First-principles data

compound	symmetry	case	functional	result
macedonite (lead titanate)	-	ε<sub>biax</sub> = +2.4% in the (001) plane, all other strains zero	optB88-vdW	energy relative to the unstrained structure 14.96 meV atom⁻¹; average in-plane stress (tensile positive) 7.241 GPa
SrZn2Sb2	P-3m1	+3% biaxial strain in the (0001) plane	r2SCAN	energy relative to the unstrained structure 14.42 meV atom⁻¹; average in-plane stress (tensile positive) 2.688 GPa
SiC (silicon carbide)	P3m1	uniaxially strained by +1% along [1-100]	PET-OMAD-S (machine-learned potential)	energy relative to the unstrained structure 1.486 meV atom⁻¹; uniaxial normal stress (compression negative) 4.294 GPa
GaAlBAs<sub>3</sub>	P3m1	+2% equibiaxial strain in (11-20)	PET-OMat-S (machine-learned potential)	energy relative to the unstrained structure 8.236 meV atom⁻¹; average in-plane stress (tensile positive) 3.160 GPa
cubic lithium iodide	-	+1.5% equibiaxial strain in (001)	PBEsol	energy relative to the unstrained structure 1.482 meV atom⁻¹; average in-plane stress (tensile positive) 0.647 GPa
B1 cadmium oxide	-	+2.4% strain along [111], no Poisson relaxation	r2SCAN	energy relative to the unstrained structure 5.026 meV atom⁻¹; uniaxial normal stress (compression negative) 5.093 GPa; DOS within ~0.2 eV of E<sub>F</sub> 0.014 states/eV per atom
zinc-blende InP	F-43m	-1.2% uniaxial strain along [111]	SevenNet-l3i5+D3(BJ) (machine-learned potential)	energy relative to the unstrained structure 1.169 meV atom⁻¹; uniaxial normal stress (compression negative) -1.198 GPa
GaAl<sub>2</sub>N<sub>3</sub>	I4/mmm	uniaxially strained by +2% along [100]	PET-OMat-S (machine-learned potential)	energy relative to the unstrained structure 4.456 meV atom⁻¹; uniaxial normal stress (compression negative) 7.992 GPa